First-principles data

DFT (PBEsol) predicts that a monolayer of GeS isostructural with SnS (at -2% strain along the armchair axis with the other axis held, in a form with the polar displacement turned along the zigzag axis, on the polar form's lattice) (remark: not checked against measurements) has a relative energy (polar phase set to zero) of 54.09 meV per 4-atom cell.
HSE06 on r²SCAN+rVV10 geometries predicts that an SnS-type monolayer of SnSe (at +2% strain along the zigzag axis with the other axis held, in a form with no polar shift, on the polar form's lattice) (remark: not checked against measurements) has a relative energy (polar phase set to zero) of 73.58 meV per 4-atom cell.
DFT (r2SCAN) gives a monolayer of GeSe isostructural with SnS (nonpolar phase at the polar phase's lattice constants, under +2% biaxial strain) (remark: not checked against measurements) a relative energy (polar phase set to zero) of 836.08 meV per 4-atom cell.
r²SCAN+rVV10 gives monolayer SnS in the SnS-type structure (in a form with the polar displacement along the diagonal, on its own relaxed lattice) (remark: not checked against measurements) a relative energy (polar phase set to zero) of 26.57 meV per 4-atom cell.